Simulation summary

When the band of the torsion of CH3 bonded to Si (mixed with the rock of CH3 bonded to Si; one mode per cell) at the reacting site after the step SiMe3(NMe2) → SiMe3* + NMe2* on bare β-Ga2O3(010) (1.4 nm² cell) is calculated with r²SCAN+rVV10 (remark: the product may have lower forms; less sure, as it couples to atoms that were held), the relative contribution of the named vibration to the band is 42 %.